r2SCAN gives cubic Am [Fm-3m, #225] a net magnetic moment μ of 0.00 Bohr magnetons per atom.